DFT results

r²SCAN run on InGaZnO4 in the amorphous state, O atom (bonded to 2 In and 1 Ga; 3.86 Å from the defect) at interstitial H (charge +1; as a hydroxyl; nearest metals In at 2.3 Å, Ga at 2.4 Å, In at 2.5 Å, Ga at 2.6 Å and Ga at 2.9 Å) (remark: not checked against measurements; a learned potential made the glass; without the cell's charged background, about 0.2 eV higher per unit of positive charge; with the core hole its sign may differ) finished: initial-state oxygen 1s core-electron binding energy minus its mean value in the film without defects = -0.03 eV, initial-state contribution to the O 1s binding energy shift, referenced to the same atom with no defect present = 0.12 eV
PBEsol run on (0001)-oriented α-Al2O3 with a bare surface, band of the C-H stretch of CH3 bonded to Si (one mode per cell) at the reacting site after the step SiMe3(NMe2) → SiMe3* + NMe2*, slab model with a cell area of 1.4 nm² (remark: the product may have lower forms) finished: d_avg of the bonds involved in the stretching mode = 1.101 Å
B2GP-PLYP-D3(BJ)//ωB97X-D3(BJ) run on gas-phase negative ion formation via e⁻ + H3PO3 → PO(OH)2 + H⁻, parent molecule: phosphonic acid (remark: not checked against measurements) finished: thermodynamic threshold energy at 0 K = 3.35 eV
HSE06 on r2SCAN+rVV10 geometries run on a free-standing (112) film of 6 cation layers cut from anatase (I41/amd) TiO2, with 4 H2O taken up on each face per 29 Å² cell (remark: not checked against measurements; some molecules are loosely bound and turn easily; sensitive to the arrangement of H; the k-mesh can miss a band edge) finished: ionization energy averaged over both surfaces = 8.09 eV, electron affinity referenced to the mean vacuum level of the two surfaces = 4.17 eV, calculated energy band gap (counting any surface states) = 3.9 eV
r2SCAN-D4//ωB97X-D3(BJ) run on the gas-phase dissociation MoO2Et → Mo(O)Et + O (remark: not checked against measurements) finished: D_0 = 6.99 eV
optB88-vdW//rev-vdW-DF2 run on adsorbed SiI3CH3 on Si-terminated TaSi2(10-12) (remark: the same calculation in rev-vdW-DF2 missed its lab check) finished: adsorption energy E_ads (negative = bound) = -0.74 eV, formation energy relative to CH4(g), SiH4(g), HI(g) and H2(g) = -2.74 eV
r²SCAN run on N on O's site in amorphous In-Ga-Zn oxide (In:Ga:Zn = 1:4:1), at an O site originally bonded to Ga at 1.83 Å, Ga at 1.92 Å, Ga at 2.15 Å, Fermi level at the conduction band minimum, against ½N2 and ½O2 (remark: a learned potential made the glass; not checked against measurements, and a related check on crystals missed; one site in one model; includes a lasting rearrangement of the glass) finished: formation energy at charge +1 = 5.44 eV
HSE06 run on monoclinic HfO2 in P2_1/c, No. 14, P_Hf, N↑ − N↓ equivalent to 0 μB at q = +1 and 1 μB at q = 0, higher-lying local minimum at q = +1 (remark: one charge is never the lowest (negative U); the host also self-traps holes; such energies were too low in their lab check) finished: photon energy of vertical emission on hole capture at charge 0, if radiative = 0.49 eV
r2SCAN+rVV10 run on wurtzite AlN doped with 8.33% In on the cation sites, +3% biaxially strained (0001) film, disorder represented by a single Al44In4N48 SQS, concerted polarization flip through the flat-layered hexagonal structure finished: average anion displacement relative to the cations = 1.088 Å, average dynamical charge per anion along the switching path = -3.05 e
HSE06 run on low quartz (SiO2), v_O-P_Si associate, N↑ − N↓ equivalent to 0 μB at q = +3 and 1 μB at q = +2, higher-lying local minimum at q = +3 (remark: the pair isn't bound at some charges; an unsure charge correction; such energies were too low in their lab check) finished: vertical photoluminescence energy for electron capture at charge +3 = 4.13 eV, vertical photoionisation energy for hole release from charge state +3 = 3.69 eV
ωB97M-V//r2SCAN+rVV10 run on Si3N4 (amorphous, 4.3 F and 4.3 NH per nm² of surface), reaction N-H* + HfCp(NMe2)3 → N-Hf(C5H5)(NMe2)2* + HNMe2 (HfCp(NMe2)3 = (cyclopentadienyl)tris(dimethylamido)hafnium), 1.16 nm² periodic slab model (remark: not checked against measurements; its edge-sharing tetrahedra may be unusually reactive; one patch of a glass that a learned potential made; the slab has a lower form) finished: annealed-surface reaction energy, separated reactants to separated products = -1.05 eV
ωB97M-V without VV10//ωB97X-D3(BJ) run on gaseous n-C4F9, name: nonafluorobutyl radical finished: μ = 0.50 D
harmonic transition-state theory on rev-vdW-DF2 run on reaction H2* + F* → HF* + H* on Mo(110) precovered with 8.0 O per nm², periodic surface cell of 1.12 square nanometres (remark: this method missed its lab check on clean surfaces' barriers) finished: log10 of the forward reaction rate per site in s⁻¹ at unit coverages and 200 °C = 1.7, log10 of the forward reaction rate per site in s⁻¹ at unit coverages and 300 °C = 3.2, log10 of the forward reaction rate per site in s⁻¹ at unit coverages and 400 °C = 4.2, log10(k_rev/s⁻¹) at 300 °C, per site at unit coverages = 9.5
ωB97M-V//r2SCAN+rVV10 run on (10-14) MnCl2 surface, reaction Mn* + 2 Cl* + 2 PMe3(g) → Mn vacancy + MnCl2(PMe3)2(g) at a top Mn atom (originally bonded to 5 Cl), in-plane supercell area: 1.58 nm2 (remark: not checked against measurements) finished: overall energy of reaction per atom etched = 0.96 eV
harmonic transition-state theory on RPBE//rev-vdW-DF2 run on loss of one H atom from adsorbed CH2NH2 to the surface, forming CH2NH* and H*, on Si-terminated MoSi2(112) in the tetragonal phase (remark: the surface itself rearranges) finished: log10 of the forward rate constant in s⁻¹ at 200 °C = 0.9, log10 of the forward rate constant in s⁻¹ at 300 °C = 3.0, log10 of the forward rate constant in s⁻¹ at 400 °C = 4.4, log10(k_rev/s⁻¹) at 300 °C, per site at unit coverages = 0.4
r2SCAN ΔSCF on r2SCAN+rVV10 geometries run on Ir(111), with a quarter layer of O in fcc hollows (2×2), surface Ir atom (bonded to H, O and 9 Ir; 1.2 Å below the adsorbate-free surface's top heavy atom) beside reacted B2H6 (split into B2H4 (on Ir and O) and 2 × H (on Ir)), coverage 0.98 per nm² (remark: its lab check passed, but had no case like this; other products may be lower) finished: Ir 4f7/2 core-level binding energy (CLBE, Fermi-level reference, aligned to one measured peak) = 60.63 eV, binding energy offset of the iridium 4f7/2 photoemission peak from the substrate's own peak = -0.17 eV, initial-state term of ΔEB(Ir 4f7/2) relative to the substrate line = -0.23 eV, final-state component of the Ir 4f7/2 CLS (referenced to the substrate line) = 0.06 eV
r²SCAN run on Σ85 (13 1 0)[001] symmetric tilt grain boundary in bcc W (remark: this method missed its lab check) finished: grain boundary formation energy = 1.666 J/m², interfacial excess volume per unit area = 0.15 Å
HSE06 run on beta-Ga2O3 in C2/m, No. 12, He_i, ground-state configuration along the migration path (remark: not checked against measurements) finished: relaxation volume ΔV_rel of the 0 charge state = 4.9 Å³
HSE06-D3(BJ)//r2SCAN+rVV10 run on 2×1-reconstructed clean Ge(001), reaction GeH4(g) → GeH3* + H* (dissociative adsorption; GeH3 goes to the Sn atom and H to the Ge atom) at the two atoms of one dimer (bare Ge and bare Sn), 2.56 nm² simulation cell (remark: r2SCAN+rVV10 missed its lab check on barriers; the saddle covers only part of the step) finished: Ea from the adsorbed state = 0.53 eV, TS energy vs. separated reactants = 0.02 eV
transition-state theory on HSE06-D3(BJ)//r2SCAN+rVV10 run on H-terminated Si(100)-(2×1), one H per surface dimer atom, HfCl4 adsorbed on a full inhibitor layer of butylphosphonic acid (bound by BuPO3H2 + H* → PC4H10O3* + H2; 5.1 per nm²), less one molecule per cell,, supercell area 1.18 nm², p_gas = 10 Pa (remark: not checked against measurements; with estimated vibrations) finished: log10 θ_mol,eq (fractional, non-reactive) at 250 °C = -3.3
ωB97M-V/SMD//B3LYP-D4 with no outer waters run on the aqueous equilibrium [Ge(OH)5]⁻ + C2H5NO2 ⇌ [Ge(C2H4NO2)(OH)4]⁻ + H2O, ligand, in any protonation state: glycinate (remark: not checked against measurements, and ωB97M-V/SMD's mean absolute error on binding constants is 8.1 log units) finished: log K at 25 °C = 4.2, standard Gibbs free energy of reaction at 25 °C = -24.0 kJ/mol
rev-vdW-DF2 run on Sc(acac)3 adsorbed on Sc/Si-terminated ScSi(010) (axes c < a < b), acac: acetylacetonate (remark: this method missed its lab check; the program warned about an electronic state) finished: adsorption energy E_ads (negative = bound) = -5.42 eV, formation energy relative to Sc(s), CH4(g), H2O(g) and H2(g) = 4.66 eV
CCSD(T)//ωB97X-D3(BJ) run on gaseous RhI(CO)2, name: dicarbonyliodorhodium (remark: not checked against measurements; probably a little low, as the bonds to iodine come out too short) finished: E(neutral) − E(anion) with both at the neutral equilibrium geometry = 1.92 eV, negative-ion vertical detachment energy = 2.81 eV
B3LYP-D4/C-PCM run on the second transition state in the aqueous oxidation of the Si-Ge bond of SiHF2-GeH3 (a cluster model of SiGe) by H2O2, 3 further explicit waters, etchant at 1 mol/L, multistep oxidation; at this point: Ge-O forms, Si-Ge breaks, O-O breaks and H transfer finished: silicon–germanium separation along the bond to the leaving group = 2.508 Å, abs(ν_imag) = 339 cm⁻¹
r2SCAN+rVV10 run on clean copper (111) surface, reaction CoCp2 → Co(C5H5)* + C5H5* (CoCp2 = bis(cyclopentadienyl)cobalt), 0.88 nm² periodic slab model (remark: an unconfirmed saddle) finished: transition-state Bader charge of the reacting Co atom = 0.74 e
optB88-vdW//rev-vdW-DF2 run on reaction Al(CH3)* → Al* + CH3* on Al-terminated γ-TiAl(110) (remark: the same calculation in rev-vdW-DF2 missed its lab check) finished: intrinsic activation energy of the surface step, from the adsorbed reactant = 1.22 eV
ωB97M-V without VV10//ωB97X-D3(BJ) run on gaseous GeHF2Cl, name: chlorodifluorogermane finished: μ = 2.27 D
HSE06 run on oxygen vacancy in TiN(111)/a-HfO2/TiN(111) stack with oxygen content raised by 5.2 atoms per nm², at interface 1, 1.3 Å away from the last atomic plane of the electrode, bonded to 1×Hf and 3×Ti, 8.6×10¹³ cm⁻² (remark: one site in one model; the defect moves or rebonds away from this site; run without spin) finished: number of electrons transferred from the defect to the electrode (Bader) = 1.33
HSE06 run on bixbyite In2O3 in Ia-3, Li on In's site, charge -1, spin 1/2, on the In site with 6 O at a mean 2.19 Å, about C1 symmetry, nucleus: O with 3 In at 2.17 to 2.28 Å, with the most spin (remark: this charge is never the stable one) finished: smallest-magnitude principal value of the ¹⁷O hyperfine tensor = 78.0 MHz, intermediate-magnitude principal value of the ¹⁷O hyperfine tensor = 78.6 MHz, principal component of A(¹⁷O) with the largest absolute value = -304 MHz, core-polarisation term of the isotropic ¹⁷O HFCC = 110 MHz
DD-r2SCAN + one-dimensional multiphonon theory with HSE06 coupling run on 4H-SiC, Cr_Si, Si_k site, net magnetic moment 3 μB when the charge is -1 and 4 μB when it is -2 (remark: such values missed their lab check badly, and real capture can be far faster) finished: electron capture cross section by direct multiphonon emission at 300 K for the defect in charge state -1 = 2.5e-17 cm²
TASK on r2SCAN geometries run on Te-doped GaAs (F-43m, 8.1×10²⁰ cm⁻³, 3.7% of As sites substituted), periodically doped with neutral impurities, r2SCAN cell parameters from before doping, excluding SOC (remark: not checked against measurements) finished: energy shift of the top of the valence band on doping, with the cores of the host atoms lined up = -0.064 eV, remaining spectral weight at the top of the valence band = 99 %, projection of the VBM state onto Te = 3.1 %, change in CBM energy due to doping, with the host atom cores as reference = -0.039 eV, fraction of spectral weight preserved at the conduction band edge = 97 %, Te contribution to the conduction band minimum = 0.8 %
B3LYP-D4/C-PCM run on initial intermediate in the rupture of the Si-N bond of Si(NH2)3-NHSi(OH)3, a molecular model of silicon nitride, by the HF2⁻ anion in water, 3 further explicit waters, etchant at 1 mol/L, associative path; at this point: adduct finished: silicon–nitrogen separation along the bond to the leaving group = 1.748 Å, new Si–F bond length = 1.731 Å, angle between the newly formed bond and the leaving-group bond = 91 deg